Simulation summary

With r2SCAN+rVV10, we obtain for Bi3SnSb4 (space group Amm2) a mean atoms-in-molecules (AIM) charge on Sn of 0.31 e, a mean atoms-in-molecules (AIM) charge on Bi of 0.25 e and a mean atoms-in-molecules (AIM) charge on Sb of -0.26 e. With DFT (r2SCAN), we obtain for Pt2PbO4 (space group P-1) a mean atoms-in-molecules (AIM) charge on Pb of 1.46 e, a mean atoms-in-molecules (AIM) charge on Pt of 1.18 e and a mean atoms-in-molecules (AIM) charge on O of -0.96 e. With DFT (r2SCAN), we obtain for Al2Co9Y (space group P4/mbm) a mean atoms-in-molecules (AIM) charge on Y of 1.68 e, a mean atoms-in-molecules (AIM) charge on Co of -0.54 e and a mean atoms-in-molecules (AIM) charge on Al of 1.59 e. With DFT (r2SCAN), we obtain for AlFeLa4 (space group P-1) a mean atoms-in-molecules (AIM) charge on La of 0.72 e, a mean atoms-in-molecules (AIM) charge on Fe of -1.27 e and a mean atoms-in-molecules (AIM) charge on Al of -1.60 e. Calculations on Au2BaAs2 (space group C2/m) with DFT (r2SCAN) yield a mean atoms-in-molecules (AIM) charge on Ba of 1.37 e, a mean atoms-in-molecules (AIM) charge on Au of -0.40 e and a mean atoms-in-molecules (AIM) charge on As of -0.29 e. With DFT (r2SCAN), we obtain for Ga4RhNi2Sr (space group R-3m) a mean atoms-in-molecules (AIM) charge on Sr of 1.34 e, a mean atoms-in-molecules (AIM) charge on Ni of -0.42 e, a mean atoms-in-molecules (AIM) charge on Rh of -0.75 e and a mean atoms-in-molecules (AIM) charge on Ga of 0.06 e. Calculations on Zn4Cu4Ca3 (space group Immm) with DFT (r2SCAN) yield a mean atoms-in-molecules (AIM) charge on Ca of 1.40 e, a mean atoms-in-molecules (AIM) charge on Cu of -0.72 e and a mean atoms-in-molecules (AIM) charge on Zn of -0.32 e. Calculations on HfGa3 (space group I4/mmm) with DFT (r2SCAN) yield a mean atoms-in-molecules (AIM) charge on Hf of 1.29 e and a mean atoms-in-molecules (AIM) charge on Ga of -0.43 e. Calculations on Pd4Pt5Cu2 (space group C2/m) with DFT (r2SCAN) yield a mean atoms-in-molecules (AIM) charge on Pd of 0.03 e, a mean atoms-in-molecules (AIM) charge on Pt of -0.18 e and a mean atoms-in-molecules (AIM) charge on Cu of 0.38 e. With DFT (r2SCAN), we obtain for Ga2RhMg3Y3 (space group P-62m) a mean atoms-in-molecules (AIM) charge on Y of 1.53 e, a mean atoms-in-molecules (AIM) charge on Mg of 1.38 e, a mean atoms-in-molecules (AIM) charge on Rh of -3.61 e and a mean atoms-in-molecules (AIM) charge on Ga of -2.56 e. Calculations on low-temperature V3O5 with r2SCAN+U yield a mean atoms-in-molecules (AIM) charge on V of 2.04 e and a mean atoms-in-molecules (AIM) charge on O of -1.22 e. With DFT (r2SCAN), we obtain for TiSrK2O4 (space group Pmn2_1) a mean atoms-in-molecules (AIM) charge on K of 0.83 e, a mean atoms-in-molecules (AIM) charge on Sr of 1.59 e, a mean atoms-in-molecules (AIM) charge on Ti of 2.18 e and a mean atoms-in-molecules (AIM) charge on O of -1.36 e. With DFT (r2SCAN), we obtain for VCrFeGe (space group F-43m) a mean atoms-in-molecules (AIM) charge on V of 0.83 e, a mean atoms-in-molecules (AIM) charge on Cr of 0.23 e, a mean atoms-in-molecules (AIM) charge on Fe of -0.46 e and a mean atoms-in-molecules (AIM) charge on Ge of -0.60 e. Calculations on wurtzite BeO (space group P63mc) with DFT (r2SCAN) yield a mean atoms-in-molecules (AIM) charge on Be of 1.76 e and a mean atoms-in-molecules (AIM) charge on O of -1.76 e. With r2SCAN+rVV10, we obtain for Y4CaSb5 (space group Immm) a mean atoms-in-molecules (AIM) charge on Ca of 1.40 e, a mean atoms-in-molecules (AIM) charge on Y of 1.74 e and a mean atoms-in-molecules (AIM) charge on Sb of -1.67 e. With DFT (r2SCAN), we obtain for InZn3Zr12 (space group P4/mmm) a mean atoms-in-molecules (AIM) charge on Zr of 0.47 e, a mean atoms-in-molecules (AIM) charge on Zn of -1.39 e and a mean atoms-in-molecules (AIM) charge on In of -1.51 e.